Crystal & Symmetry & Theory & Result \\
\hline
tetragonal B$_2$IrLa$_2$N$_2$Rh & P-4m2, tetragonal & DFT (r2SCAN) & E$_{form}$ -1.25 eV atom⁻¹ \\
monoclinic K$_3$LuO$_8$V$_2$ & P2$_1$/m, monoclinic & hybrid DFT (HSE06) & computed VBM–CBM gap 5.17 eV \\
tetragonal AuLa$_2$O$_4$ & I4/mmm, tetragonal & DFT (r2SCAN) & g(E$_F$) 0.060 per eV per atom \\
cubic Br$_6$Fr$_2$GdLi & Fm-3m, cubic & hybrid DFT (HSE06) & computed VBM–CBM gap 5.11 eV \\